Computed values

Q: What does r2SCAN meta-GGA give for hexagonal Ta₂BS (P6₃/mmc, no. 194)?
A: The total magnetic moment per atom is 0.00 μB per atom.

Task: estimate the r2SCAN, from the optical spectrum result for orthorhombic Sc₃Co₂Ge₃ (Cmcm, no. 63).
Answer: Drude plasma frequency 1.89 eV

Task: estimate the r2SCAN meta-GGA result for a (11-2)-oriented monoclinic Nd₅Pd₂O₁₂ surface (C2/m, no. 12).
Answer: work function 5.53 eV

Q: What does r2SCAN+rVV10 give for a (100)-oriented tetragonal SrZrN₂ surface (P4/nmm, no. 129)?
A: The E_surf is 1.28 J/m2.